| Compound | Symmetry | Case | Method | Computed bandgap energy [eV] |
|---|---|---|---|---|
| Al₃PAs₂ | P3m1 | -1.2% (0001) biaxial strain | GW (G0W0 from PBE) | 1.9 |
| SnC₇ | P4̄3m | using the GeC₇ cell parameters | HSE06@PBE | 2.3 |